First-principles data

Within RPBE, C in an interstitial position in cubic zirconium nitride (most stable configuration on the diffusion path) (remark: not checked against measurements) is found to have a defect relaxation volume of 11.7 Å^3.

Within HSE06, the B–vacancy complex (B_C–V_C) in 4H-silicon carbide (most stable configuration on the diffusion path) (remark: a rival form or path lies close; not checked against measurements) is found to have a ΔV_rel (q = -1, EF = EV) of 2.6 Å^3 and a relaxation volume (charge state -1, electron reservoir at the CBM) of 2.2 Å^3.

Within RPBE, Mn on Al's site in L12 Al3Sc (Pm-3m) (remark: not checked against measurements) is found to have a defect relaxation volume of -0.7 Å^3, an on-site magnetic moment of the solute of 3.1 μ_B, a defect-induced magnetic moment change ΔM of 2.9 μ_B, a minimum dE_f/dε over defect orientations for biaxial tensile strain in the (001) plane of 4 meV/%, a largest (most positive or least negative) strain derivative of the formation energy among defect orientations, (001) biaxial tension of 8 meV/% and a lowest slope of formation energy vs. tensile strain among defect orientations, uniaxial stress along [100] of 0 meV/%.

Within r²SCAN, Ca_Al–Al_i defect pair in Al2Ca (Fd-3m) (most stable of the geometries considered) is found to have a relaxation volume in a 96-site supercell of 51.6 Å^3.

Within HSE06, interstitial O in magnesium oxide (MgO) (lowest-energy structure taken separately for each charge) (remark: not checked against measurements) is found to have a V_rel (q = 0) of 13.7 Å^3, a dE_f/dε for biaxial strain in the (001) plane, tension positive, q = 0 of -195 meV/%, a strain derivative of the defect formation energy for uniaxial stress along [110] (tensile strain positive), charge state 0, minimum over defect orientations of -130 meV/% and a highest slope of formation energy vs. tensile strain among defect orientations, uniaxial stress along [110], charge 0 of -56 meV/%.

Interstitial Y in diamond cubic Si (Fd-3m) (in its lowest form at each charge) was studied in r²SCAN (remark: the spin is unsure), where its V_rel (q = 0) equals 21.0 Å^3, its dE_f/dε for biaxial strain in the (001) plane, tension positive, q = 0 equals -161 meV/% and its dE_f/dε (uniaxial stress ∥ [110], tensile ε > 0, q = 0) equals -75 meV/%.

Within r²SCAN, Si on the Ni site in nickel monosilicide (NiSi) (Pnma) is found to have a relaxation volume in a 192-site supercell of 6.3 Å^3, a d_min(defect–Si) of 2.39 angstrom and a Bader charge of the Si defect atom of 0.15 e.

Within r²SCAN, Cl on Si's site in Ru2Si (Pnma) is found to have a relaxation volume in a 192-site supercell of 2.0 Å^3, a d_min(defect–Ru) of 2.37 angstrom, an off-centre displacement of the Cl defect atom from its site of 0.14 angstrom and a Bader charge of the Cl defect atom of -0.53 e.